Simulation summary

Formula  Space group  System  Method  Remark  Top optical phonon [cm⁻¹]
cubic WO2  No. 225  -1% equibiaxial strain in (001)  DFT (PBEsol)  without LO-TO splitting  570
rhombohedral Mg2Cu3S4Te  No. 160  -  PET-OMat-S (machine-learned potential)  without LO-TO splitting  392